Computed values

aqueous [Ni(H3SiO4)(OH)(H2O)4] (octahedral, triplet, ligand bound by 1 O, protonated at O ×3; ligand, in any protonation state: silicate) was studied in B3LYP-D4/C-PCM with no outer waters, where its O-H bond distance (most positive H) equals 0.971 Å, its ZPE correction equals 415.8 kJ mol⁻¹ and its coordination number of Ni equals 6.
aqueous [Ru(C2H3N3)2(H2O)4]³⁺ (octahedral, doublet, ligand bound by 2 ring N, protonated at ring N ×2; ligand, in any protonation state: 1,2,4-triazole) was studied in B3LYP-D4/C-PCM with no outer waters, where its O-H bond distance (most positive H) equals 0.973 Å, its ZPE correction equals 599.7 kJ mol⁻¹ and its coordination number of Ru equals 6.
Within B3LYP-D4/C-PCM with no outer waters, [Fe(NH3)3(H2O)3]2+ in water (quintet complex with an octahedral structure) is found to have an O-H bond distance (most positive H) of 0.971 Å, a ZPE correction of 486.0 kJ mol⁻¹ and a coordination number of Fe of 6.
[BiCl4(H2O)2]- in aqueous media (singlet octahedral complex) was studied in B3LYP-D4/C-PCM with no outer waters, where its O-H bond distance (most positive H) equals 0.972 Å, its ZPE correction equals 130.8 kJ mol⁻¹ and its coordination number of Bi equals 6.
Within B3LYP-D4/C-PCM with no outer waters, [MoF6(OH)]- in aqueous media (capped octahedral, singlet) is found to have an O-H bond distance (most positive H) of 0.976 Å, a ZPE correction of 71.8 kJ mol⁻¹ and a coordination number of Mo of 7.
Within B3LYP-D4/C-PCM with no outer waters, [Ru(NH3)3(OH)(H2O)2]+ in aqueous media (singlet octahedral complex) is found to have an O-H bond distance (most positive H) of 0.970 Å, a ZPE correction of 470.0 kJ mol⁻¹ and a coordination number of Ru of 6.
aqueous-phase [Ga(C3H3NS)(H2O)5]3+ (octahedral, singlet, ligand bound by 1 ring N; ligand, in any protonation state: thiazole) was studied in B3LYP-D4/C-PCM with no outer waters, where its O-H bond distance (most positive H) equals 0.974 Å, its ZPE correction equals 483.6 kJ mol⁻¹ and its coordination number of Ga equals 6.
Within B3LYP-D4/C-PCM with no outer waters, [Cu(C6H12NO4)(H2O)] in water (roughly tetrahedral, singlet, ligand bound by 1 alcohol OH, 1 amine N and 1 carboxyl O, protonated at alcohol O and coordinated alcohol O; ligand, in any protonation state: bicinate) is found to have an O-H bond distance (most positive H) of 0.970 Å, a ZPE correction of 569.9 kJ mol⁻¹ and a coordination number of Cu of 4.
Within B3LYP-D4/C-PCM with no outer waters, aqueous-phase [Bi(NH3)(H2O)7]3+ (triangular dodecahedral, 2S+1 = 1) is found to have an O-H bond distance (most positive H) of 0.972 Å, a ZPE correction of 543.4 kJ mol⁻¹ and a coordination number of Bi of 8.
aqueous [WOF5(OH)]²⁻ (pentagonal bipyramidal, singlet) was studied in B3LYP-D4/C-PCM with no outer waters, where its O-H bond distance (most positive H) equals 0.969 Å, its ZPE correction equals 71.5 kJ mol⁻¹ and its coordination number of W equals 7.
aqueous HP2O7³⁻ (singlet, protonated at phosphoryl O; ligand, in any protonation state: pyrophosphate) was studied in B3LYP-D4/C-PCM with no outer waters, where its O-H bond distance (most positive H) equals 0.971 Å and its ZPE correction equals 102.8 kJ mol⁻¹.
Within B3LYP-D4/C-PCM with no outer waters, [Cu(HS)(H2O)4]+ in aqueous media (square pyramidal, doublet; ligand, in any protonation state: sulfide) is found to have an O-H bond distance (most positive H) of 0.973 Å, a ZPE correction of 280.9 kJ mol⁻¹ and a coordination number of Cu of 5.
Within B3LYP-D4/C-PCM with no outer waters, [La(NO3)(H2O)7]2+ in water (square antiprismatic, singlet, ligand bound by 1 O; ligand, in any protonation state: nitrate) is found to have an O-H bond distance (most positive H) of 0.971 Å, a ZPE correction of 476.4 kJ mol⁻¹ and a coordination number of La of 8.
Within B3LYP-D4/C-PCM with no outer waters, [Cu(H2PO4)(H2O)5]+ in aqueous media (octahedral, doublet, ligand bound by 1 phosphoryl O, protonated at phosphoryl O ×2; ligand, in any protonation state: phosphate) is found to have an O-H bond distance (most positive H) of 0.973 Å, a ZPE correction of 424.8 kJ mol⁻¹ and a coordination number of Cu of 6.
Within B3LYP-D4/C-PCM with no outer waters, [Ir(NO3)(H2O)5]2+ in water (octahedral, singlet, ligand bound by 1 O; ligand, in any protonation state: nitrate) is found to have an O-H bond distance (most positive H) of 0.976 Å, a ZPE correction of 387.1 kJ mol⁻¹ and a coordination number of Ir of 6.
[OsO4(OH)]- in aqueous media (trigonal bipyramidal, S = 0) was studied in B3LYP-D4/C-PCM with no outer waters, where its O-H bond distance (most positive H) equals 0.969 Å, its ZPE correction equals 66.3 kJ mol⁻¹ and its coordination number of Os equals 5.